Calculated properties

MACE-MPA-0 (machine-learned potential) predicts that the (112̄0) facet of C2 In2 Ta1 Ti3 in P3m1, no. 156 (thickness t = 4.7 Å) has a surface energy of 2.00 J/m².